Computed values

At the r²SCAN+rVV10 with HSE06 band edges level, the Ni$_{2}$B(101)/ZnO(10$\bar{1}$0) contact (remark: this method failed a lab check: a barrier's change between two metals on one substrate) shows an electron Schottky barrier of 0.144 eV and a hole Schottky barrier of 2.38 eV.
At the r²SCAN+rVV10 with HSE06 band edges level, the CuAl$_{2}$(101)/AgInSe$_{2}$(101) contact (remark: this method failed a lab check: a barrier's change between two metals on one substrate) shows an electron Schottky barrier of -0.262 eV and a hole Schottky barrier of 1.14 eV.
At the r²SCAN+rVV10 with HSE06 band edges level, the K(110)/MgSc$_{2}$S$_{4}$(110) contact (remark: this method failed a lab check: a barrier's change between two metals on one substrate) shows an electron Schottky barrier of 0.0226 eV and a hole Schottky barrier of 2.59 eV.
According to r²SCAN+rVV10 with HSE06 band edges, the Cu$_{2}$GeTe$_{3}$(010)/Ba$_{4}$Ta$_{2}$O$_{9}$(10$\bar{1}$0) contact (remark: this method failed a lab check: a barrier's change between two metals on one substrate) has an electron Schottky barrier of 3.61 eV and a hole Schottky barrier of 1.99 eV.
According to r²SCAN+rVV10 with HSE06 band edges, the Nb(110)/Mg$_{4}$Ta$_{2}$O$_{9}$(0001) contact, fit 2 (remark: this method failed a lab check: a barrier's change between two metals on one substrate) has an electron Schottky barrier of 1.66 eV and a hole Schottky barrier of 4.22 eV.
According to r²SCAN+rVV10 with HSE06 band edges, single-layer ZrSe$_{3}$/Pt(100) (remark: the sheet didn't stay whole; this method failed a lab check: a barrier's change between two contacts, against spectra) has an electron Schottky barrier of 0.247 eV and a hole Schottky barrier of 0.977 eV.
At the r²SCAN+rVV10 with HSE06 band edges level, the ScB$_{2}$(10$\bar{1}$1)/rhombohedral Ga$_{2}$O$_{3}$(0001) contact (remark: this method failed a lab check: a barrier's change between two metals on one substrate) shows an electron Schottky barrier of 0.397 eV and a hole Schottky barrier of 4.24 eV.
According to r²SCAN+rVV10 with HSE06 band edges, the ZrAl$_{3}$(101)/RbTbS$_{2}$(10$\bar{1}$4) contact (remark: this method failed a lab check: a barrier's change between two metals on one substrate; 4f levels left out) has an electron Schottky barrier of 0.706 eV and a hole Schottky barrier of 2.42 eV.